PBE+D3(BJ) predicts that the point defect As(Se) in ordered InTe0.25Se0.25S0.5 [P3m1] (sublattice concentration 1/4) (remark: doubtful: the moment doesn't fit the electron count, so bands are partly filled on this k-mesh) has a net spin moment of the cell of 0.555 μB and a largest spin moment on one atom of 0.054 μB.
DFT (PBE) gives antimony at the titanium position (SbTi) in HfZr$_2$TiO$_8$ [I$\bar{4}$] (site fraction 1/4) a net spin moment of the cell of 1 μB and a largest spin moment on one atom of 0.478 μB.
DFT-LDA gives a neutral missing aluminum atom (VAl) in ordered Ga$_{0.75}$Al$_{0.25}$P [Pmm2] (simulation box of 32 atoms) (remark: doubtful: the moment doesn't fit the electron count, so bands are partly filled on this k-mesh) a net spin moment of the cell of 1.782 μB and a largest spin moment on one atom of 0.272 μB.
mBJ predicts that a neutral fluorine interstitial defect (F$_{i}$) in ZrGeO$_4$ [P4/nbm] (simulation box of 24 atoms) has a net spin moment of the cell of 1 μB and a largest spin moment on one atom of 0.096 μB.
DFT-LDA gives gallium at the lead position (GaPb) in tetragonal PbTiO$_3$ [P4mm] (with 25% gallium) a net spin moment of the cell of 0.969 μB and a largest spin moment on one atom of 0.281 μB.
DFT (PBEsol) gives Cu substituting for Zn in wurtzite ZnSe [P63mc] (under +2% of biaxial strain in the (0001) plane, 8.33% Cu) (remark: doubtful) a net spin moment of the cell of 0.433 μB and a largest spin moment on one atom of 0.120 μB.
r2SCAN meta-GGA gives a Sb(Pt) center in potassium tetrachloroplatinate [P4/mmm] (with 25% antimony) (remark: doubtful) a net spin moment of the cell of 1 μB and a largest spin moment on one atom of 0.673 μB.
PBE+D3 gives a neutral missing phosphorus atom (VP) in AlPS$_2$Se$_2$ [P$\bar{4}$] (simulation box of 24 atoms) (remark: doubtful) a net spin moment of the cell of 0.462 μB and a largest spin moment on one atom of 0.093 μB.
DFT (PBEsol) gives ruthenium at the iridium position (RuIr) in IrCo$_3$GeSi$_3$ [R3] (site fraction 1/4) (remark: doubtful) a net spin moment of the cell of 0.111 μB and a largest spin moment on one atom of 0.014 μB.
PBE+D3(BJ) gives a neutral missing chlorine atom (VCl) (next to 2 Ti) in HfTiN$_2$Cl$_2$ [Pmm2] (simulation box of 24 atoms) (remark: doubtful: the moment doesn't fit the electron count, so bands are partly filled on this k-mesh) a net spin moment of the cell of 0.778 μB and a largest spin moment on one atom of 0.147 μB.
BLYP+D3(BJ) gives Ga substituting for Ge in GeSiO4 [I-4] (1 in 5) a net spin moment of the cell of 1 μB and a largest spin moment on one atom of 0.173 μB.
BLYP gives Cu substituting for Hg in HgCr2S4 [I41/amd] (1 in 4) a net spin moment of the cell of 22.97 μB and a largest spin moment on one atom of 2.766 μB.
DFT (PBEsol) predicts that a neutral missing nitrogen atom (VN) (next to 3 Ge) in ordered Ge$_{1.5}$Si$_{1.5}$N$_4$ [P$\bar{6}$] (simulation box of 28 atoms) has a net spin moment of the cell of 1 μB and a largest spin moment on one atom of 0.084 μB.
DFT-LDA predicts that neutral antisite gallium on the arsenic sublattice (GaAs) in zinc-blende GaAs [F$\bar{4}$3m] (simulation box of 54 atoms) (remark: doubtful) has a net spin moment of the cell of 0.004 μB.
PBE+D3(BJ) predicts that a neutral missing gallium atom (VGa) (next to 1 Ga and 3 Se) in InGa$_3$Se$_2$S$_2$ [P3m1] (simulation box of 32 atoms) (remark: doubtful: the moment doesn't fit the electron count, so bands are partly filled on this k-mesh) has a net spin moment of the cell of 0.778 μB and a largest spin moment on one atom of 0.121 μB.
PBE+U predicts that molybdenum at the tantalum position (MoTa) in Cu$_2$AgTaSe$_4$ [P$\bar{4}$2m] (site fraction 1/4) has a net spin moment of the cell of 1 μB and a largest spin moment on one atom of 0.687 μB.
r2SCANh predicts that a neutral missing calcium atom (VCa) in CaCN$_2$ [R$\bar{3}$m] (simulation box of 32 atoms) (remark: doubtful) has a net spin moment of the cell of 0.500 μB and a largest spin moment on one atom of 0.044 μB.
DFT-LDA gives a neutral missing titanium atom (VTi) in TiBrCl [P4/nmm] (simulation box of 24 atoms) a net spin moment of the cell of 12 μB and a largest spin moment on one atom of 1.324 μB.
DFT (PBE) gives phosphorus at the oxygen position (PO) (4-fold site) in Na$_2$Cu$_2$TeO$_6$ [C2/m] (site fraction 1/24) a net spin moment of the cell of 1 μB and a largest spin moment on one atom of 0.556 μB.
PBE+D3(BJ) predicts that Fe substituting for Mo in MoSe2 [P63/mmc] (under -2% of biaxial strain in the (0001) plane, 1 in 8) has a net spin moment of the cell of 2 μB and a largest spin moment on one atom of 1.835 μB.
DFT-LDA gives carbon at the nitrogen position (CN) in γ-Ge$_3$N$_4$ (site fraction 1/16) (remark: doubtful) a net spin moment of the cell of 0.495 μB and a largest spin moment on one atom of 0.106 μB.
r2SCAN meta-GGA predicts that strontium at the potassium position (SrK) in KNO$_3$ [R3m] (site fraction 1/7) has a net spin moment of the cell of 0.999 μB and a largest spin moment on one atom of 0.120 μB.
LDA+U gives Ni substituting for Al in alpha-AlF3 [R-3c] (1 in 8) a net spin moment of the cell of 3 μB and a largest spin moment on one atom of 2.351 μB.
DFT (PBEsol) gives hafnium at the niobium position (HfNb) in Li$_2$NbBiO$_6$ [R$\bar{3}$] (site fraction 1/4) a net spin moment of the cell of 0.963 μB and a largest spin moment on one atom of 0.061 μB.